Calculated properties

r²SCAN on HSE06 geometries run on monoclinic HfO2 in P21/c, no. 14, Rh interstitial (Rh_i), charge +2, spin 1/2, about Ci symmetry, nucleus: Hf with 7 O at 2.02 to 2.29 Å, 4.72 Å from the atom with the most spin, mean of 2 alike (remark: hardly checked against measurements for such a metal; the isotropic part lacks core polarization) finished: ¹⁷⁷Hf Fermi contact hyperfine interaction = 6.99 MHz, ¹⁷⁷Hf anisotropic hyperfine parameter b (A∥ = a + 2b) = 1.38 MHz
rev-vdW-DF2//r²SCAN+rVV10 run on H-terminated Si(110) (one H per surface Si atom), etch step (*Si)(*SiH)2Si• + SF6(g) → (*Si)(*SiH)2SiF + SF5(g) (the dangling bond taking F from SF6), computational cell spanning 1.25 nm² in the surface plane (remark: r2SCAN+rVV10 missed its lab check on barriers; semilocal DFT tends to lower or remove radicals' barriers) finished: activation barrier relative to the adsorbed reactants = 0.01 eV, transition-state energy relative to the separated reactants = -0.17 eV, reverse barrier from the adsorbed products = 1.76 eV, maximum energy increase from any state to any later state along the reaction path, counting desorption = 0.28 eV
HSE run on cubic In2O3, Be at the In position (Be_In), charge +1, spin 1, on the In site with 6 O at a mean 2.19 Å, about C1 symmetry, nucleus: Be with 3 O at 1.59 to 1.66 Å, part of the defect, 2.95 Å from the atom with the most spin (remark: a lower, rearranged state exists) finished: spin-up minus spin-down p occupation in the atom's PAW sphere = -0.002 electrons
r²SCAN+rVV10 run on amorphous SiO2 with 4.1 × 10¹⁴ OH groups/cm², reaction O-H* + (O)2Zr(NEtMe)2* → (O)3Zr(NEtMe)* + HNEtMe (later ligand exchange; following O-H* + Zr(NEtMe)4 → O-Zr(NEtMe)3* + HNEtMe and then O-H* + O-Zr(NEtMe)3* → (O)2Zr(NEtMe)2* + HNEtMe; the grafted Zr is bonded to two O of the surface), calculated in a cell of 1.45 square nanometers (remark: one patch of a glass that a learned potential made) finished: vacuum-aligned highest occupied eigenvalue of the initial slab = -5.57 eV, position of the initial slab's lowest empty electronic state relative to E_vac = -1.64 eV
RPBE on r²SCAN geometries run on TiB2 in P6/mmm, no. 191, Zr diffusing by the vacancy mechanism, Ti-site substitutional–vacancy pair, vacancy also on the Ti site (remark: not checked against measurements; may not be converged with the cell's size) finished: solute–vacancy binding energy (positive = attractive) = 0.02 eV
HSE run on Si3N4/GaN (polar faces), Si atom (bonded to 1 O at 1.64 Å and 3 N at 1.75 to 1.80 Å; bonded to the added O; 1.0 Å into the amorphous Si3N4 from the interface at the N face (000-1) of GaN) at a Si dangling bond (backed by three N) with added OH (charge 0; 1.4 Å into the amorphous Si3N4 from the interface at the N face (000-1) of GaN) in a stack (remark: one small model of the interface) finished: IAO atomic charge of silicon in the electronic ground state = 1.56 e
HSE06 on r²SCAN geometries run on amorphous ternary oxide containing indium and gallium in a mole ratio of 1 to 2, Ga atom (bonded to 4 O; 3.52 Å from the defect) at interstitial H (charge -1; as a hydroxyl; nearest metals Ga at 2.5 Å, In at 2.7 Å, Ga at 3.1 Å, In at 3.2 Å and Ga at 3.2 Å) (remark: such values missed their lab check; a learned potential made the glass; the structure isn't a minimum in HSE06; metals trap two of the electrons, and in HSE06 such forms are almost never as stable as charge +1; includes a lasting rearrangement of the glass) finished: nuclear quadrupole coupling constant C_Q of ⁷¹Ga = 22.1 MHz
LAK on r²SCAN geometries run on F-43m ZnTe host with bromine incorporated at 3.12% of the tellurium lattice positions (5.6×10²⁰ cm⁻³), neutral dopants in a periodic supercell, lattice constants fixed at the undoped r2SCAN+rVV10 values, without SOC (remark: the same calculation in HSE06 missed its lab check; the sampled k-points may miss some valleys) finished: electron optical effective mass = 0.255 mₑ, unscreened plasma energy ħω_p = 1.73 eV
ωB97M-V/C-PCM//B3LYP-D4 run on aqueous-phase Si–N bond scission by H3PO4 + H3O⁺ in the SiCN model cluster Si(CH2SiH3)(OH)2-NHSiH3, with 3 extra water molecules treated explicitly, 1 mol L⁻¹ preassembled etchant, via an associative pathway (remark: this method missed its lab check; ωB97M-V's Si-N barriers are far below those from measured etch rates) finished: Gibbs free energy barrier at 25 °C (largest rise from the reactants or any preceding minimum) = 51.0 kJ/mol, common logarithm of the transition-state theory (TST) rate per bond per second with 1 molar pre-associated etchant at 25 °C = 3.9
r²SCAN run on diffusion of the O self-interstitial along the Σ13 (510)[001] symmetric tilt grain boundary in rock-salt MgO, in the 0 charge state (remark: this method missed its lab check; not relaxed in its magnetic state) finished: energy change on moving the defect from bulk MgO to the boundary (negative if energetically favourable) = -2.22 eV
r²SCAN ΔSCF on r²SCAN+rVV10 geometries run on bare Ru(0001), C atom (bonded to H and 2 C) of intact adsorbed Pt(MeCp)Me3, coverage 0.99 per nm² (remark: not checked against measurements; partly dissociated, with a bond stretched by over 18%; at best metastable, as a reacted form is lower) finished: core-level C 1s binding-energy shift (relative to C bonded to H, 2 C and Pt in gaseous Pt(MeCp)Me3, 1.43, 1.43 and 2.33 Å from its heavy neighbours, after adding the adsorbate-free surface's work function) = -1.37 eV, initial-state part of the C 1s shift (relative to C bonded to H, 2 C and Pt in gaseous Pt(MeCp)Me3, 1.43, 1.43 and 2.33 Å from its heavy neighbours, after adding the adsorbate-free surface's work function) = 0.77 eV, final-state (screening) part of the C 1s shift (relative to C bonded to H, 2 C and Pt in gaseous Pt(MeCp)Me3, 1.43, 1.43 and 2.33 Å from its heavy neighbours, after adding the adsorbate-free surface's work function) = -2.14 eV
ωB97M-V//r²SCAN+rVV10 run on CuCl surface with (110) orientation, reaction Cu* + Cl* + H2(g) → Cu vacancy + CuH(g) + HCl(g) at a top Cu atom (originally bonded to 3 Cl), simulation cell with a 1.60 nm² cross-section parallel to the surface (remark: r2SCAN+rVV10 missed its lab check on which materials etch; the whole slab distorted, so it may not be the real surface) finished: net reaction energy per atom removed = 3.80 eV
HSE06 on r²SCAN geometries run on amorphous ternary oxide containing indium and zinc in a mole ratio of 1 to 3, Zn atom (bonded to 4 O; 3.82 Å from the defect) at an O vacancy (charge 0; the missing O was bonded to 2 In and 1 Zn; nearest metals Zn at 1.2 Å, In at 1.9 Å, In at 2.1 Å, Zn at 3.2 Å and Zn at 3.4 Å) (remark: such values missed their lab check; a learned potential made the glass) finished: electric quadrupole interaction constant C_Q(⁶⁷Zn) = 30.0 MHz
r²SCAN+rVV10 on rev-vdW-DF2 geometries run on pristine Ir(111), ordered monolayer of the alcohol C18H38O (R-OH → RO* + ½ H2, R = octadecyl) (remark: not checked against measurements; a thicker slab probably binds a little more strongly; a small difference, which magnifies errors) finished: ΔE per added molecule (3.93 → 4.49 molecules/nm², ΔE < 0 favorable) = -1.2 eV, ΔE per added molecule (4.49 → 5.24 molecules/nm², ΔE < 0 favorable) = 0.0 eV
PBEsol (partly with r²SCAN force constants) + T-matrix and Boltzmann transport run on β-Ga2O3 in C2/m, W on Ga's site, octahedral Ga site, charge +2, 1 unpaired electron, no free-carrier scattering, 1e20 defects/cm³, axes b < c < a (remark: the same calculation in r2SCAN missed its lab check on dopants that give free carriers; the defect's scattering is probably a little low; leaves out scattering by the defect's spin or reorientation) finished: a-axis phonon thermal conductivity at 300 K = 10.1 W m⁻¹ K⁻¹, κL along b at 300 K = 16.3 W m⁻¹ K⁻¹, lattice thermal conductivity perpendicular to the ab plane at 300 K = 13.1 W m⁻¹ K⁻¹
binary-encounter-Bethe (BEB) theory on G0W0 levels//ωB97X-D3(BJ) run on gaseous IrMeF3, name: trifluoro(methyl)iridium (remark: not checked against measurements; a ground state's spin is unsure) finished: electron-impact total ionization cross section (TICS) at 12 eV = 0.0574 Å², electron-impact total ionization cross section (TICS) at 15 eV = 0.641 Å², electron-impact total ionization cross section (TICS) at 20 eV = 2.82 Å², electron-impact total ionization cross section (TICS) at 30 eV = 6.55 Å², electron-impact total ionization cross section (TICS) at 50 eV = 10.2 Å², electron-impact total ionization cross section (TICS) at 70 eV = 11.4 Å²
r²SCAN run on amorphous In-Zn oxide (In:Zn = 2:1), O atom (bonded to 3 In at 2.04 to 2.09 Å) (the lower in coupling of 2 such), defect-free, quenched sample 3 (remark: such values missed their lab check; a learned potential made the glass) finished: ¹⁷O quadrupolar coupling constant C_Q = 5.03 MHz, electric field gradient asymmetry parameter = 0.22
ωB97M-V/SMD//B3LYP-D4 with no outer waters run on monoanion [SiO(C6H5O)(OH)2]⁻ in water solution, tetrahedral, singlet, ligand bound by 1 phenolic O; ligand, in any protonation state: phenolate finished: Wiberg index for Si bonding to the phenolic O of the ligand = 0.60, Wiberg bond index (WBI) of the Si–oxo bond = 1.12, lowest Si–OH Wiberg bond index = 0.68, highest WBI among the Si–OH bonds = 0.69
optB86b-vdW on r²SCAN geometries run on Ta4N5 in I4/m, Fe on Ta's site, rich limits set by the pure elements or spontaneous vacancies, ignoring other compounds (remark: not checked against measurements) finished: heat of solution of bulk iron at the Ta-rich limit = 2.89 eV, heat of solution of bulk iron at the N-rich limit = 0.33 eV
HSE06 on r²SCAN geometries run on amorphous oxide with a metal composition of In:Ga:Zn = 1:1:4, In atom (with a share of the trapped electrons; neighbours O at 2.04, 2.10 and 2.30 Å; nearest metal Zn at 2.73 Å; 1.82 Å from the defect) at an O vacancy holding one H (charge -1; as H on metal; the missing O was bonded to 1 In and 2 Zn; nearest metals Zn at 1.6 Å, Zn at 1.8 Å, In at 1.8 Å, In at 2.8 Å and Zn at 2.8 Å) (remark: such values missed their lab check, which had only other elements; a learned potential made the glass; metals trap two of the electrons, and in HSE06 such forms are almost never as stable as charge +1) finished: ¹¹⁵In nuclear quadrupole coupling constant (C_Q) = 333 MHz, electric field gradient asymmetry parameter = 0.81
HISS run on interstitial O in amorphous In-Ga-Zn oxide (In:Ga:Zn = 2:1:1), at a site where it rests at charge 0 as a peroxide ion, with O bonded to In at 2.25 Å, In at 2.34 Å, and O bonded to In at 2.23 Å, In at 2.29 Å, In at 2.30 Å, Fermi level at the conduction band minimum, against ½O2 (remark: a learned potential made the glass; not checked against measurements, and a related check on crystals missed; a single hole may be bound too weakly; one site in one model; includes a lasting rearrangement of the glass) finished: E_f (q = -1) = 0.12 eV
DFT-LDA run on polar orthorhombic (Pca21) ZrO2, (011) film at -3% biaxial strain, uniform polarization reversal with oxygen crossing the cation planes, through Pbcm (remark: not checked against measurements) finished: ΔEsw (switching barrier) = 117.5 meV per formula unit, Psp (half the switching charge along c) = 65.3 μC/cm2
r²SCAN-D4//ωB97X-D3(BJ) run on the gas-phase dissociative ionization e⁻ + Ti(GeH3)(NMe2)3 → Ti(GeH3)(NMe2)2⁺ + NMe2 + 2 e⁻ (remark: not checked against measurements; a ground state's spin is unsure) finished: thermochemical onset at 0 K = 9.76 eV
r²SCAN on HSE06 geometries run on hexagonal La2O3, Co at the La position (Co_La), charge -2, spin 1, about C1 symmetry, nucleus: La with 7 O at 2.33 to 2.99 Å, 3.43 Å from the atom with the most spin, mean of 2 alike (remark: hardly checked against measurements for such a metal; the isotropic part lacks core polarization) finished: ¹³⁹La isotropic hyperfine coupling constant = -2.30 MHz, axial component T of the ¹³⁹La A-tensor (A∥ = a_iso + 2T) = -0.28 MHz
GGA-PBEsol run on a 3-atom Mo cluster on bare GaN(10-10), lowest form found, unreacted with the surface (remark: the same calculation in r2SCAN+rVV10 missed its lab check; the intact adatom is only metastable; rests on an intact structure that is metastable against reacting with the surface) finished: Eb = [n E_adatom/slab − E_cluster/slab − (n − 1) E_slab]/n = 1.30 eV, dissociation energy for loss of one atom as an isolated adatom = 1.48 eV
a mean-field microkinetic model on optB88-vdW//rev-vdW-DF2 (worse than guessing on published processes) run on thermal ALD of Co on Co(0001) from CoCp(CO)2, then O2, then CH3OH, doses: 10 Pa for 2 s then 100 Pa for 10 s then 100 Pa for 10 s, with 5 s purges (remark: this model missed its lab check; the model has no sink for the precursor's carbon, so any that stays limits growth; saturation is unsure, as dense layers rebuild the surface; self-limited growth) finished: net GPC (Co, 300 °C) = 3.2 atoms/nm², net GPC (Co, 400 °C) = 1.9 atoms/nm²
r²SCAN with a full core hole run on amorphous InGaZnO4 with a low mass density of 5.24 g cm⁻³, O atom (of a hydroxyl; neighbours Ga at 1.86 Å (which has 4 O), Zn at 1.92 Å (4 O); H at 0.982 Å; 0.98 Å from the defect) at interstitial H (charge +1; as a hydroxyl; nearest metals Ga at 2.4 Å, Zn at 2.4 Å, In at 3.1 Å, Ga at 3.3 Å and Ga at 3.3 Å), smeared by 1 eV, energy axis anchored to the peak position measured for ZnO (remark: such values missed their lab check; a learned potential made the glass) finished: E_onset (O K-edge, σ = 0.25 Mb) = 534.31 eV, spectral centroid Ec of the oxygen K-edge absorption in the range 528 to 548 eV = 539.36 eV, photon energy of the 1st of 2 absorption maxima at the oxygen K edge = 537.0 eV, energy position of oxygen K-edge XANES peak 2 of 2 = 546.1 eV
G0W0@ωB97X-D3(BJ)//ωB97X-D3(BJ) run on gaseous PCl2(NCO), name: dichloro(isocyanato)phosphine finished: binding energy of the occupied level numbered 7 from the HOMO, degenerate sets counted once = 14.3 eV, binding energy of the occupied level numbered 8 from the HOMO, degenerate sets counted once = 15.2 eV, binding energy of the occupied level numbered 9 from the HOMO, degenerate sets counted once = 16.8 eV, binding energy of the occupied level numbered 10 from the HOMO, degenerate sets counted once = 16.9 eV, binding energy of the occupied level numbered 11 from the HOMO, degenerate sets counted once = 17.1 eV, binding energy of the occupied level numbered 12 from the HOMO, degenerate sets counted once = 18.2 eV
HSE run on MgAl2O4 spinel in Fd-3m, no. 227, Na at the Al position (Na_Al) (remark: the host's gap may be too narrow) finished: (+/0) defect level above the top of the valence band = 0.45 eV, (+/0) defect level below the bottom of the conduction band = 6.73 eV, (0/-) defect level above the top of the valence band = 1.30 eV, (0/-) defect level below the bottom of the conduction band = 5.88 eV
collision-limit rate theory on r²SCAN-D4//ωB97X-D3(BJ) run on gas-phase proton-transfer reaction Ti(CH3O)3I + CH3OH → Ti(CH3O)4 + HI (remark: the same calculation in ωB97M-V missed its lab check on rates; no saddle was found, and the real rate may be far lower; a second search found a slower path, over a saddle) finished: common logarithm of an upper bound on the second-order rate coefficient in cm³ molecule⁻¹ s⁻¹ at 100 °C in the infinite-pressure limit = -13.6, common logarithm of an upper bound on the second-order rate coefficient in cm³ molecule⁻¹ s⁻¹ at 200 °C in the infinite-pressure limit = -12.9, common logarithm of an upper bound on the second-order rate coefficient in cm³ molecule⁻¹ s⁻¹ at 300 °C in the infinite-pressure limit = -12.4, common logarithm of an upper bound on the second-order rate coefficient in cm³ molecule⁻¹ s⁻¹ at 400 °C in the infinite-pressure limit = -12.1
ωB97M-V/C-PCM//B3LYP-D4 run on the aqueous cleavage of the Ge-Si bond of GeH(SiH3)(OH)-SiH3 (a cluster model of SiGe) by NH2O⁻, 3 further explicit waters, etchant at 1 mol/L, an alternative to the lowest path found, associative path (remark: this method missed its lab check; rough, as a constrained structure stands in for a saddle; ωB97M-V's barriers for Ge and SiGe are far above those from measured etch rates) finished: Gibbs free energy barrier at 25 °C (largest rise from the reactants or any preceding minimum) = 78.0 kJ/mol
HSE run on Mg3CdTe4 in P-43m, Al on Cd's site, an ordered alloy (remark: a further charge may be stable; this method missed its lab check) finished: max. stable charge state q = 1 e, lowest stable defect charge state = -1 e